DFT results

MgGeZnSe₃ [P3m1, trigonal]
functional: WC
volume per atom: 20.2 Å³ per atom